DFT results

crystal & symmetry & case & method & remark & result \\
\hline
aqueous conversion of [Au(C10H13N2O8)(OH)]⁻ (distorted square pyramidal, singlet, ligand bound by 2 amine N and 2 carboxyl O, protonated at carboxyl O) to [Au(C10H12N2O8)]⁻ (square planar, singlet, ligand bound by 2 amine N and 2 carboxyl O) & - & balanced by liquid water; ligand, in any protonation state: ethylenediaminetetraacetate & LC-ωPBE-D3(BJ)/SMD//B3LYP-D4 with no outer waters & not checked against measurements & Gibbs energy change under standard-state conditions at 25 °C -10.8 kJ mol⁻¹ \\
Al2O3 on Si(001) & - & added P atom (bonded to 1 O at 1.65 Å and 2 Si at 2.30 to 2.31 Å; 0.5 Å into the Si from the interface) at a Si dangling bond (backed by two Si and one O) with P in place of the Si (charge 0; 0.5 Å into the Si from the interface) in a stack & HSE & one small model of the interface & IAO partial charge on P in the ground state 0.38 e \\
non-crystalline In-Ga oxide of metal composition In:Ga = 1:5 & - & O atom (neighbours Ga at 1.81 Å (which has 4 O), Ga at 1.84 Å (4 O), Ga at 2.04 Å (3 O); 2.94 Å from the defect) at an O vacancy (charge 0; the missing O was bonded to 4 Ga; nearest metals Ga at 1.5 Å, Ga at 2.0 Å, Ga at 2.3 Å, Ga at 2.4 Å and Ga at 3.3 Å) & r2SCAN with a full core hole & such values missed their lab check; a learned potential made the glass & ΔE$_{onset}$ (O K-edge XAS, relative to the same atom without the defect) -0.95 eV; defect-induced shift of the same atom's O K-edge absorption centroid -0.33 eV \\
an SnS-type monolayer of PbSnTe2 (Sn and Te above, Pb and Te below) & - & in a form with no polar shift, on its own relaxed lattice & r²SCAN & not checked against measurements & relative energy E$_{rel}$ with the polar configuration as reference 9.56 meV per 4-atom cell \\
bixbyite In$_{2}$O$_{3}$ & - & (Sn$_{In}$ + O$_{i}$) complex, charge +1, C1 symmetry, atom: the defect's O, with 1 O, 1 Sn and 1 In as neighbours & r²SCAN & - & largest principal self-force constant with all other atoms frozen 30.3 eV/Å²; on-site IFC (intermediate axis, other atoms fixed) 16.4 eV/Å²; on-site IFC (softest axis, other atoms fixed) 2.54 eV/Å² \\
amorphous Al$_{2}$O$_{3}$ with a surface OH density of 7.2 nm⁻² & - & O atom (bonded to H and P; accepting an H bond from O, donating an H bond to O) of intact adsorbed BuPO3H2, surface concentration Γ = 0.45 nm⁻² & HSE06 ΔSCF on r2SCAN+rVV10 geometries & not checked against measurements; one small patch, and a learned potential made the glass; the surface is metastable, as it has a lower form & core-level O 1s binding-energy shift (relative to O bonded to H and P in gaseous BuPO3H2) -1.04 eV \\
non-crystalline In-Zn oxide of metal composition In:Zn = 1:2 & - & Zn atom (neighbours O at 1.87 and 1.90 Å; nearest metal Zn at 2.64 Å; 2.28 Å from the defect) with the most spin in its sphere at an O vacancy holding one H (charge 0; as H on metal; the missing O was bonded to 1 In and 3 Zn; nearest metals Zn at 2.0 Å, Zn at 2.3 Å, Zn at 2.3 Å, In at 2.4 Å and Zn at 2.7 Å) & r²SCAN & a learned potential made the glass; it may ionize in a larger cell; this form is never the stable one in HSE06 & atomic s spin population ρ$_{s}$ in the PAW sphere 0.065 electrons; p contribution to the atom's net spin in its projector augmented-wave (PAW) sphere 0.056 electrons; d component of the site-projected spin magnetisation (PAW sphere) 0.015 electrons \\
amorphous indium gallium zinc oxide with an atomic ratio of In:Ga:Zn = 1:4:1 & - & hydroxyl's H at interstitial H (charge +1) & LAK on r2SCAN geometries & such values missed their lab check, which had only other elements; a learned potential made the glass; some sites include a lasting rearrangement of the glass & absolute ²H quadrupole coupling constant C_Q, averaged over 32 sites 0.244 MHz; ²H quadrupole coupling e²qQ/h (C_Q), smallest magnitude among 32 sites 0.138 MHz; max. absolute ²H QCC (C_Q, 32 sites) 0.305 MHz; site-to-site variation in the absolute ²H quadrupole coupling constant C_Q (1σ, 32 sites) 0.050 MHz; site-averaged ²H quadrupolar coupling magnitude abs(C_Q) over 7 sites with the host O bonded to 2 Ga 0.249 MHz; site-averaged ²H NMR quadrupolar coupling magnitude C_Q (6 sites whose oxygen is bonded to 1 gallium and 1 zinc neighbours) 0.248 MHz \\
4H-SiC & - & (P$_{Si}$ + S$_{C}$) complex, energetically preferred configuration in each charge state & HSE & the pair may not be bound; not checked against measurements & V$_{rel}$ (q = +2, E$_{F}$ = VBM) 8.7 Å3; trace of the relaxation volume tensor for q = +2, E$_{F}$ at the CBM 9.5 Å3; dE_f/dε_∥ ((001) biaxial strain, tension positive, charge state +2, E$_{F}$ = E$_{VBM}$) -319 meV/%; strain sensitivity of the defect formation energy under [100] uniaxial tensile stress, signed minimum over orientations (q = +2, Fermi level at VBM) -142 meV/%; strain coefficient of the formation energy (tension positive) for uniaxial loading along [100] with free lateral relaxation, most positive over orientations, charge +2, Fermi level at E$_{V}$ -94 meV/% \\
reaction Rh(MeCp)(chd)* → Rh(cyclo[C(CH2)CHCHCHCH])(chd)* + H* on Rh(211) precovered with 7.9 NH per nm² & - & 1.78 nm² cell, chd: 1,3-cyclohexadiene & harmonic transition-state theory on optB88-vdW//rev-vdW-DF2 & the same calculation in rev-vdW-DF2 missed its lab check on clean surfaces' barriers; may be too fast, as any rise to the separated fragments isn't counted & log10 of the forward rate coefficient in s⁻¹ at 200 °C -4.3; log10 of the forward rate coefficient in s⁻¹ at 300 °C -1.5; log10 of the forward rate coefficient in s⁻¹ at 400 °C 0.5; log10 of the reactive sticking probability at 300 °C, assuming no blocking by the layer -8.9 \\
Si & Fd$\bar{3}$m & Be on Si's site at the perfect screw dislocation, Burgers vector 1/2⟨110⟩, line along ⟨110⟩, core structure: glide set, reconstructed with a double period, one defect per 15.4 Å of line & HSE06 on r2SCAN geometries & not checked against measurements & ground-state charge of the core-segregated defect with E$_{F}$ at the middle of the band gap -1 e; most stable charge state in the bulk with the Fermi level at mid-gap -2 e; (0/-1) transition level above the bulk valence band maximum for the defect at the dislocation core 0.47 eV; (-1/-2) transition level above the bulk valence band maximum for the defect at the dislocation core 0.74 eV; ε(0/-1) − E$_{VBM}$ in the bulk 0.12 eV; ε(-1/-2) − E$_{VBM}$ in the bulk 0.40 eV \\
borophosphosilicate glass with three B and two P to 14 Si (modelled as Si28B6P4O75) & - & reaction P=O + HCl → P(Cl)-OH of one molecule with one P=O bond, at one 1.45 Å bond picked for a low transition state, with the attacked P bonded to 4 O, and the double bond's O to 1 P, at the transition state & r2SCAN+rVV10 & the glass is a bond-switching model; the highest of 2 saddles & atoms-in-molecules (AIM) charge on the P undergoing attack 3.73 e; atoms-in-molecules (AIM) charge of the double bond's oxygen -1.40 e; net atomic charge of the molecule's Cl from Bader analysis -0.68 e; AIM charge on the hydrogen atom being transferred 0.67 e \\
O vacancy near the interface of SiO$_{2}$ on Si$_{0.5}$Ge$_{0.5}$(001) strained to Si & - & 5.7 Å into the amorphous SiO2 from interface 1, total charge +1, reaction: Si-H-Si → Si-Si + H on a nearby anion & HISS + transition-state theory with a kT/h prefactor & one path at one site in one model; not checked against measurements & log10(k$_{forward}$ [s⁻¹]), ZPE included, at 125 °C -21.3; log10(k$_{forward}$ [s⁻¹]), ZPE included, at 400 °C -7.1 \\
ordered Ga$_{0.25}$Al$_{0.75}$P & P$\bar{4}$3m & Ni$_{i}$, ordered alloy & HSE & a lower state may be missing; this method missed its lab check on levels & PL FWHM (300 K, electron capture, initial charge +1) 0.25 eV \\
H$_{2}$O* → OH* + H* on Ru(0001) with 3.1 nm⁻² of preadsorbed N,N'-dimethylacetamidinate & - & 1.59 nm² cell, Me-amd: N,N'-dimethylacetamidinate & harmonic transition-state theory on r2SCAN+rVV10//rev-vdW-DF2 & the same calculation in rev-vdW-DF2 missed its lab check on clean surfaces' barriers; any barrier to entering the layer is left out & log10 of the reactive sticking probability at 300 °C, assuming no blocking by the layer -1.4 \\
InGaZnO$_{4}$ in a low-density amorphous state at 5.53 g/cm³ & - & O atom (bonded to 2 In and 1 Zn; 3.21 Å from the defect) at an O vacancy with one H 2.2 Å away (charge -1; as H on metal; the missing O was bonded to 2 In and 1 Ga; the metals nearest to the vacant site are In at 1.4 Å, In at 1.9 Å, Ga at 2.9 Å, Zn at 3.0 Å and Ga at 3.1 Å) & LAK on r2SCAN geometries & such values missed their lab check; a learned potential made the glass; it may ionize in a larger cell; metals trap two of the electrons, and in HSE06 such forms are almost never as stable as charge +1 & ¹⁷O quadrupolar coupling constant C_Q 4.21 MHz \\